DFT results

MEAM (force field) predicts that the MnNi5 (10-10) surface (P-62m, #189) (film 7.4 angstroms in thickness) has a specific surface energy of 1.9 J m-2.

EAM (force field) gives TiTa4W5 (P4/mmm, #123) a lowest ω_opt(Γ) (< 0 if imaginary) of 52.07 cm^-1.

PBEsol+DMFT predicts that Hf2Ti2VSe10 (C2/m, #12) has a largest lasting magnetic moment of any d shell in the paramagnetic regime of 1.267 μ_B, a largest instantaneous d-electron local moment of 2.074 μ_B and a QP mass enhancement of 1.775.

DFT (r2SCAN) gives Mn5Ir (P-62m, #189) (remark: doubtful: it includes the strain energy of another functional's geometry) a formation energy from the elements of 0.3 eV atom⁻¹.

HISS gives Pb3SnSe2Te2 (Cm, #8) a theoretical band gap of 0.9 eV.

r2SCAN+rVV10 predicts that the V6Fe7 (10-11) surface (R-3m, #166) (film 7.8 angstroms in thickness) (remark: doubtful) has a magnetization M of 1.2 μB/atom.

DFT-PBEsol gives neutral antisite iron on the niobium sublattice in TiNbFe4 (F-43m, #216) (24-site supercell, all Δμ = 0 relative to the elemental phases) a ΔEf of 1.0 eV.

PET-MAD-S 1.6 (machine-learned potential) predicts that Pd8SnPb3 (Pm, #6) has an arithmetic mean of the Voigt and Reuss shear moduli of 19.99 GPa, a Young's modulus (Voigt–Reuss–Hill average) of 56.46 GPa, a maximum phonon frequency at Γ (simulation cell) of 174.2 cm^-1, a mixing enthalpy with respect to Pnma Pd2Sn and Pnma Pd2Pb of 4.339 meV/atom, an isotropic Poisson ratio (VRH) of 0.412 and a speed of sound (longitudinal, polycrystalline) of 3.282 km s⁻¹.

DFT-PBEsol gives ordered PbS0.25Se0.75 (C2/m, #12) a lowest ω_opt(Γ) (< 0 if imaginary) of 43.35 cm^-1.

r2SCAN+D3(BJ) gives a neutral tantalum-site vacancy (site 1 of 2) in ordered TaWS0.5Se3.5 (P3m1, #156) (48 atoms per supercell) a density of states within about 0.4 eV of the Fermi energy of 0.301 states/eV per atom.

DFT-PBEsol predicts that a neutral nickel-site vacancy (next to 6 Al and 2 Ti) in TiCoNi4Al4 (P1, #1) (30 atoms per supercell) has a density of states within about 0.4 eV of the Fermi energy of 0.572 states/eV per atom.

hybrid DFT (HSE06) gives Pb2SnSeTe2 (P1, #1) a theoretical width of the largest electronic gap close to EF of 0.542 eV and a theoretical energy of the lowest unoccupied state relative to the highest occupied state of 0.542 eV.

DFT-PBEsol predicts that a tantalum atom occupying an aluminum lattice site in nickel(II) aluminate (I41/amd, #141) (on 1 of 8 sublattice sites) has a c-axis length of 8.191 angstrom, an average distance from the dopant site to its 6 nearest neighbors of 2.024 angstrom and a volume change per atom of 2.929 %.

hybrid DFT (HSE06) predicts that a neutral Zn vacancy (site 2 of 3) in MgZn3S3Te (Pm) (32-atom cell) (remark: doubtful: the moment doesn't fit the electron count, so bands are partly filled on this k-mesh) has a theoretical width of the largest electronic gap close to EF of 2.182 eV, a theoretical energy of the lowest unoccupied state relative to the highest occupied state of 0.000 eV, a total spin magnetic moment of the cell of 1 μ_B and a largest on-site spin moment of 0.271 μ_B.

r2SCAN+D3(BJ)-ATM predicts that Pd substituting for Cu in a sheet of Cu2SnCl6 (1 in 8) has a total spin magnetic moment of the cell of 1.071 μ_B and a largest on-site spin moment of 0.796 μ_B.

PET-MAD-S 1.6 (machine-learned potential) gives a gallium atom occupying a silicon lattice site in YRh4Si2 (P42/mnm, #136) (on 1 of 8 sublattice sites) an energy of substitution of 1.0 eV.

hybrid DFT (HSE06) predicts that La3ZnAl3Si2 (P-62m) has a theoretical band gap of 0.0 eV.

SCAN+rVV10 predicts that a neutral niobium-site vacancy in LiAg2NbSe4 (P-42m, #111) (32-site supercell, all Δμ = 0 relative to the elemental phases) (remark: doubtful: it includes the strain energy of another functional's geometry) has a ΔEf of 5.7 eV.

DFT (LDA) predicts that β-dinickel diphosphate (remark: not the ground state) has a theoretical width of the largest electronic gap close to EF of 0.507 eV and a theoretical energy of the lowest unoccupied state relative to the highest occupied state of 0.507 eV.

SevenNet-0 (machine-learned potential) predicts that Ca4MgS5 (Immm) has a bulk elastic modulus of 62 GPa.

DFT-PBEsol gives a (100) film of AuIn3 (about 10 Å thick, with Cu for the outermost In) a theoretical band gap of 0.0 eV.

DFT-PBEsol predicts that a (001)-oriented film of CaIn2Ir4Sn4 (around 14 Å in thickness, indices relative to the ordered structure's axes, outermost Sn exchanged for Ge) has a WF of 4.9 eV.

DFT-PBEsol gives a (100)-oriented film of FeIr2Pt (thickness: approx. 8 Å) an a-axis length of 3.802 angstrom, a unit-cell edge length b of 7.580 angstrom, an average nearest-neighbor distance ⟨dNN⟩ of 2.586 angstrom and a vertical distance between the top and bottom atoms of 5.722 angstrom.

DFT-PBEsol gives the (010) surface of InGa2Al2Sb5 (Cm) (8.8 Å film) a theoretical band gap of 0.6 eV.

MACE-MPA-0 (machine-learned potential) gives a copper atom occupying a silver lattice site in Sr2Ir3AgSn4 (P-4m2, #115) (on 1 of 4 sublattice sites) an energy of substitution of 0.0 eV.

hybrid DFT (HSE06) gives La substituting for Hf in Hf4Co7Ge6 (Im-3m) (1 in 8) an energy of substitution of 1.2 eV.

DFT (r2SCAN) gives HfZrNiGeSi (Cm, #8) a calculated density of 8.856 g/cm³, an average nearest-neighbor distance ⟨dNN⟩ of 2.481 angstrom, an a-axis length of 9.798 angstrom, a unit-cell edge length b of 3.891 angstrom, a c-axis length of 9.561 angstrom and an interaxial angle β in the conventional cell of 118.0 °.

vdW-DF3-opt1 predicts that the CoPt2Al4 (10-11) surface (R-3m, #166) (film 10.7 angstroms in thickness) has a density of states within about 0.2 eV of the Fermi energy of 0.228 states/eV per atom.

HSE12s gives Cu substituting for Si in 3C-SiC (F-43m) (1 in 27) (remark: doubtful: the moment doesn't fit the electron count, so bands are partly filled on this k-mesh) a theoretical width of the largest electronic gap close to EF of 0.731 eV, a theoretical energy of the lowest unoccupied state relative to the highest occupied state of 0.000 eV, a total spin magnetic moment of the cell of 1.25 μ_B and a largest on-site spin moment of 0.238 μ_B. Measurements on undoped SiC (β, sphalerite, F-43m) find a band gap of 2.3 eV (298 K).

DFT-PBEsol predicts that a neutral zirconium self-interstitial in Zr2Zn3 (P4/mbm, #127) (30 atoms per supercell) has a density of states within about 0.4 eV of the Fermi energy of 0.675 states/eV per atom.

PBEsol+SOC gives NbPd14Ag (P4/mmm, #123) a density of states within about 0.4 eV of the Fermi energy of 1.125 states/eV per atom.

DFT (r2SCAN) predicts that the (110) surface of Ti2WAl (P4/mmm) (9.1 Å film) has a density of states within about 0.2 eV of the Fermi energy of 0.919 states/eV per atom.